When TiMnTe4 (space group C2/m, #12) (8 GPa) is calculated with r2SCAN+SOC, the electronic DOS in a window of about ±0.2 eV centered on the Fermi energy is 0.386 states/eV per atom, the largest atomic spin magnetic moment is 3.520 μ_B and the maximum magnitude of the site-projected orbital moment is 0.066 μ_B.

We ran LDA on TiAg5 (space group Cmmm, #65) (keeping the MnAg5 lattice) and found that its electronic DOS in a window of about ±0.2 eV centered on the Fermi energy is 0.851 states/eV per atom, its spin polarisation in the vicinity of the Fermi level is 33.30 % and its largest atomic spin magnetic moment is 0.807 μ_B.

When MnPd4Cu3Ni (space group Fmm2, #42) (2 GPa) is calculated with HSE06, the electronic DOS in a window of about ±0.2 eV centered on the Fermi energy is 0.241 states/eV per atom, the spin polarisation in the vicinity of the Fermi level is -11.58 % and the largest atomic spin magnetic moment is 4.211 μ_B.

We ran mBEEF on TiTaIrNi5 (space group Pmm2, #25) (biaxially strained by -1.5% in the (010) plane) (remark: doubtful: the average over energy may be far from the value at the Fermi level itself, and can even change the other way) and found that its electronic DOS in a window of about ±0.2 eV centered on the Fermi energy is 0.323 states/eV per atom.

When YNbCN (space group P-6m2, #187) is calculated with r2SCAN, the electronic DOS in a window of about ±0.2 eV centered on the Fermi energy is 0.374 states/eV per atom.

When WIr5Pd2 (space group Fmmm, #69) (keeping the WPt5Pd2 lattice) is calculated with r2SCAN-L, the electronic DOS in a window of about ±0.2 eV centered on the Fermi energy is 0.930 states/eV per atom.

We ran rMS-RPBEl on Hf4MoWPb2 (space group P4/mmm) (+3% biaxial strain in the (100) plane) and found that its electronic DOS in a window of about ±0.2 eV centered on the Fermi energy is 0.503 states/eV per atom.

We ran BEEF-vdW on In2LaPt (space group Cmcm, #63) and found that its electronic DOS in a window of about ±0.2 eV centered on the Fermi energy is 0.681 states/eV per atom.

We ran PBEsol on Mn6ZnGeN2 (space group P4/mmm) and found that its electronic DOS in a window of about ±0.2 eV centered on the Fermi energy is 0.700 states/eV per atom, its spin polarisation in the vicinity of the Fermi level is -24.51 %, its largest atomic spin magnetic moment is 1.506 μ_B, its magneto-crystalline anisotropy energy per atom (positive values indicate an easy axis) is -0.041 meV per atom, its MAE density (easy axis if positive) is -0.642 MJ/m³ and its μ_orb of the most magnetic element is 0.019 μ_B.

We ran HSE06 on MnPtPd2 (space group P4/mmm, #123) and found that its electronic DOS in a window of about ±0.2 eV centered on the Fermi energy is 0.454 states/eV per atom, its spin polarisation in the vicinity of the Fermi level is -40.82 % and its largest atomic spin magnetic moment is 4.337 μ_B.

We ran LDA on Sr2RhCdN (space group P4/mmm, #123) and found that its electronic DOS in a window of about ±0.2 eV centered on the Fermi energy is 0.403 states/eV per atom.

We ran PBEsol on RaSrCaFeSe6 (space group F-43m) and found that its electronic DOS in a window of about ±0.2 eV centered on the Fermi energy is 0.801 states/eV per atom, its spin polarisation in the vicinity of the Fermi level is -40.41 % and its largest atomic spin magnetic moment is 1.897 μ_B.

We ran HSE06 on ZrRuCoMg (space group F-43m, #216) (remark: doubtful: a missing or small moment may come from starting with too little spin, or none) and found that its electronic DOS in a window of about ±0.2 eV centered on the Fermi energy is 0.575 states/eV per atom and its mean Fermi velocity ⟨vF⟩ is 5.495 10⁵ m/s.

We ran r2SCAN+rVV10 on titanium(IV) sulfide (TiS2) (space group P63/mmc, #194) and found that its electronic DOS in a window of about ±0.2 eV centered on the Fermi energy is 0.235 states/eV per atom.

When Nb3In (space group Pm-3n, #223) (biaxially strained by -1% in the (001) plane) is calculated with LDA, the electronic DOS in a window of about ±0.2 eV centered on the Fermi energy is 1.581 states/eV per atom.

We ran r2SCAN on CrRh2Sn (space group Fm-3m, #225) and found that its electronic DOS in a window of about ±0.2 eV centered on the Fermi energy is 0.573 states/eV per atom, its mean Fermi velocity ⟨vF⟩ is 2.570 10⁵ m/s, its spin polarisation in the vicinity of the Fermi level is 80.49 % and its largest atomic spin magnetic moment is 3.390 μ_B.

We ran rMGGAC on InAg2Sb (space group P4/mmm) and found that its electronic DOS in a window of about ±0.2 eV centered on the Fermi energy is 0.435 states/eV per atom and its mean Fermi velocity ⟨vF⟩ is 8.852 10⁵ m/s.

When Ru3Al2Si (space group Cmmm, #65) is calculated with SCAN+rVV10, the electronic DOS in a window of about ±0.2 eV centered on the Fermi energy is 0.542 states/eV per atom.

When Ni3Pt4Cu (space group P4/mmm, #123) (2.5 GPa) is calculated with r2SCAN, the electronic DOS in a window of about ±0.2 eV centered on the Fermi energy is 0.855 states/eV per atom, the spin polarisation in the vicinity of the Fermi level is -57.58 % and the largest atomic spin magnetic moment is 1.002 μ_B.

We ran LDA on Ta3Pd (space group Cmcm, #63) and found that its electronic DOS in a window of about ±0.2 eV centered on the Fermi energy is 0.858 states/eV per atom.

We ran MS-PBEl on D019 WCo3 (space group P63/mmc, #194) (biaxially strained by -2.4% in the (0001) plane) and found that its electronic DOS in a window of about ±0.2 eV centered on the Fermi energy is 0.616 states/eV per atom, its spin polarisation in the vicinity of the Fermi level is 19.78 % and its largest atomic spin magnetic moment is 0.541 μ_B.

When CaPd2SiP (space group I4mm, #107) (uniaxially strained by -0.5% along [100]) is calculated with MS0, the electronic DOS in a window of about ±0.2 eV centered on the Fermi energy is 0.420 states/eV per atom.

We ran HSE06 on MnRhNiIn (space group Pmmm) and found that its electronic DOS in a window of about ±0.2 eV centered on the Fermi energy is 0.202 states/eV per atom, its spin polarisation in the vicinity of the Fermi level is 4.17 % and its largest atomic spin magnetic moment is 4.282 μ_B.

When TaAsSe (space group Immm) is calculated with HSE06, the electronic DOS in a window of about ±0.2 eV centered on the Fermi energy is 0.264 states/eV per atom.

When Co3Ru7 (space group C2/m, #12) is calculated with PBEsol, the electronic DOS in a window of about ±0.2 eV centered on the Fermi energy is 1.091 states/eV per atom.

We ran rVV10 on Ba2CuPd3Zn4 (space group C222, #21) and found that its electronic DOS in a window of about ±0.2 eV centered on the Fermi energy is 0.466 states/eV per atom.

We ran PBEsol on Pt4Ru5 (space group I4/mmm, #139) (keeping the Ag4Ru5 lattice) (remark: doubtful: the k-mesh, or the interpolation on it, may be too coarse) and found that its electronic DOS in a window of about ±0.2 eV centered on the Fermi energy is 1.216 states/eV per atom.

When LaPt2Ga (space group P63/mmc, #194) is calculated with r2SCAN (remark: doubtful), the electronic DOS in a window of about ±0.2 eV centered on the Fermi energy is 0.460 states/eV per atom.

When MgTiPt4Ga2 (space group Amm2, #38) is calculated with PBEsol, the electronic DOS in a window of about ±0.2 eV centered on the Fermi energy is 0.464 states/eV per atom.

We ran MS1 on diiron silicide (Fe2Si) (space group P-3m1, #164) (remark: doubtful) and found that its electronic DOS in a window of about ±0.2 eV centered on the Fermi energy is 0.254 states/eV per atom, its spin polarisation in the vicinity of the Fermi level is 96.95 % and its largest atomic spin magnetic moment is 2.668 μ_B.

We ran r2SCAN on PdPt5B2 (space group Immm) and found that its electronic DOS in a window of about ±0.2 eV centered on the Fermi energy is 0.484 states/eV per atom, its G_VRH is 58.85 GPa, its Young's modulus (Voigt–Reuss–Hill average) is 163.2 GPa, its Voigt-Reuss-Hill Poisson ratio ν_VRH is 0.387, its speed of sound (longitudinal, polycrystalline) is 4.332 km/s and its S-wave velocity of the polycrystalline material is 1.863 km/s.

We ran BLYP on Ir4Ru5 (space group I4/mmm) and found that its electronic DOS in a window of about ±0.2 eV centered on the Fermi energy is 1.021 states/eV per atom.